First-principles data

* zirconium mononitride (space group Fm-3m, #225), Rh diffusing by the vacancy mechanism, replacing nitrogen, with a nitrogen-site vacancy as its partner: r2SCAN Bader charge of Rh (at the transition state) -1.51 e, magnetic moment of Rh (at the transition state) 0 μB, relaxation volume (at the transition state) 21.6 Å³, shortest Rh-N distance (at the transition state) 2.11 Å, shortest Rh-Zr distance (at the transition state) 2.44 Å
* extra Rh atom in OSG (SiCOH) with a CH3:Si ratio of 1:3, charge 0 e, most stable site in each amorphous cell, cell-averaged: r2SCAN (remark: the glass is a bond-switching model) Bader charge of Rh -0.25 e, net spin moment 1 μB
* an extra Rh atom in amorphous MgSiO3, charge +1, mean over cells: r2SCAN (remark: a learned potential made the glass) Bader charge of Rh (at the start of migration) 0.51 e, net spin moment (at the start of migration) 1 μB, distance from Rh to its nearest atom (at the start of migration) 2.11 Å, strain energy of the glass (at the start of migration) 0.74 eV
* bare Rh(111), surface Rh atom (bonded to 9 Rh, and to 2 C of the adsorbate; 0.1 Å above the adsorbate-free surface's top heavy atom) beside intact adsorbed HfCp(NMe2)3, coverage 1.01 per nm²: r2SCAN on r2SCAN+rVV10 geometries (remark: partly dissociated, with a bond stretched by over 18%) Bader charge of Rh (ground state) 0.07 e, Bader charge of Rh (with the core hole, counting its charge) -0.06 e